compound	symmetry	functional	density of states within about 0.4 eV of the Fermi level [states/eV per atom]	highest zone-centre vibration of the computed cell [cm⁻¹]	energy of mixing from YAl and LuAl in the Pm-3m structure [meV/atom]
Y3LuAl4	Im-3m	hybrid DFT (HSE06)	0.334	287.7	3.167